Calculated properties

4H-SiC in P63mc, Ga on Si's site next to interstitial C, 4H polytype, charge 0, spin 1/2, on the quasi-cubic site of Si, about Cs symmetry, nucleus: C with 4 Si at 1.88 to 1.91 Å, 2.72 Å from the atom with the most spin, mean of 2 alike; r²SCAN on HSE06 geometries; spin density integrated over the atom's Voronoi cell: 0.047 electrons
monoclinic HfO2 in #14, Zr_Hf–Ca_Hf pair, charge -1, spin 1/2, about C1 symmetry, nucleus: Hf with 7 O at 2.03 to 2.34 Å, 2.04 Å from the atom with the most spin; DD-PBE0 on HSE06 geometries (remark: this charge is never the stable one); spin density integrated over the atom's Voronoi cell: -0.015 electrons